## amorphous InGaZnO4 with 6.9 OH/nm², MoO2Cl2 adsorbed on a full inhibitor layer of butanethiol (bound by BuSH + OH* → C4H9S* + H2O; 5.2 per nm²), less one molecule per cell,, slab cell with a surface area of 1.16 nm²
HSE06-D3(BJ)//r2SCAN+rVV10 results
remark: not checked against measurements; one patch of a glass that a learned potential made; the slab has a lower form
molecular adsorption energy (negative if bound): -0.79 eV

## the Σ57 (445)[1-10] symmetric tilt grain boundary in CsCl-type IrAl
DFT-r2SCAN results
remark: not checked against measurements
work of separation: 3.36 J/m²

## the reaction P2* → 2 P* on Al-terminated RuAl(100)
optB88-vdW//rev-vdW-DF2 results
remark: the same calculation in rev-vdW-DF2 missed its lab check
activation barrier from the adsorbed reactant: 0.18 eV

## amorphous In-Ga-Zn oxide (In:Ga:Zn = 10:1:1), 60 In atoms, defect-free, quenched sample 3
HSE06 on r2SCAN geometries results
remark: such values missed their lab check, which had only other elements; a learned potential made the glass
mean size of the quadrupole coupling C_Q of ¹¹⁵In (over all): 208 MHz
mean size of the quadrupole coupling C_Q of ¹¹⁵In (over the 4 bonded to 4 O): 232 MHz
mean size of the quadrupole coupling C_Q of ¹¹⁵In (over the 22 bonded to 5 O): 228 MHz
mean size of the quadrupole coupling C_Q of ¹¹⁵In (over the 31 bonded to 6 O): 192 MHz
mean size of the quadrupole coupling C_Q of ¹¹⁵In (over the 3 bonded to 7 O): 196 MHz

## nickel disilicide, (110) surface plane, fluorite structure, unreconstructed, terrace ending in a whole Si-Ni-Si layer, vicinal to (111), third lowest-energy edge termination in PBEsol at midway chemical potentials, whose least coordinated atom is Si with 3 neighbours, with 1 more Si atom per period than the crystal and its terraces would have
DFT-PBEsol results
remark: not checked against measurements
work function: 4.89 eV

## removal of CO from gaseous RuBr2(CO)4 to leave RuBr2(CO)3
PBE0-D3(BJ)//ωB97X-D3(BJ) results
remark: not checked against measurements
bond dissociation energy at 0 K: 1.27 eV

## surface step CH3OH* + Cl* → CH3O* + HCl* on the (110) face of tungsten
rev-vdW-DF2 results
remark: not checked against measurements
reaction energy (each species adsorbed separately): 0.89 eV

## rutile-structured TiO2 with Ta-for-Ti substitutions and Ti vacancies (4 and 1, respectively, per 12 f.u.), most stable ordering identified (P1), optimized at zero stress, undistorted rutile axes labeled so that a ≤ b
DFT-PBEsol results
remark: the same calculation in PBEsol on the r2SCAN+rVV10 structure missed its lab check; the rutile cell can't hold a distortion that may lower it
optical permittivity along a: 6.44
optical permittivity along b: 6.46
optical permittivity along c: 6.86

## cadmium(II) sulfide [F-43m, cubic], extrinsic stacking fault (ESF) on (111)
LDA on r2SCAN geometries results
step in an electron's potential energy across the fault (going towards the cation face): 0.059 eV

## lone Y atom on a substrate-free h-BN monolayer having a single vacancy at an N site
rev-vdW-DF2 on r2SCAN+rVV10 geometries results
remark: not checked against measurements; a lower path may be missing; assumes that the spin changes freely
barrier to pass through the sheet from where it lands (from above): 3.36 eV
barrier to pass through the sheet from where it lands (from below): 3.36 eV

## diffusion of subsurface H toward the Ni/Si-terminated NiSi(111) surface, axes b < a < c, the most weakly bound atom of an adsorbed layer of 10.4 H atoms/nm² (8 per cell), with the others left on the surface, from its most stable site 2.15 to 4.3 Å deep to that up to 2.15 Å deep
rev-vdW-DF2 results
remark: not checked against measurements
overall barrier (without zero-point energy): 0.35 eV
zero-point correction to the barrier: 0.01 eV
rate prefactor (300 °C): 9e+12 s⁻¹

## reaction Co(EtCp)* + H* → Co* + EtCpH* on Si-terminated CoSi2(111), EtCpH: 1-ethylcyclopentadiene
harmonic transition-state theory on rev-vdW-DF2 results
remark: this method missed its lab check on barriers; the saddle is only one stage's, and another may be higher; DFT didn't follow the whole path; the saddle is mainly another motion than the bond's breaking
log10 of the forward rate constant in s⁻¹ (200 °C, per site at unit coverages): -7.7
log10 of the forward rate constant in s⁻¹ (300 °C, per site at unit coverages): -4.1
log10 of the forward rate constant in s⁻¹ (400 °C, per site at unit coverages): -1.5
log10 of the backward rate constant in s⁻¹ (300 °C, per site at unit coverages): 6.9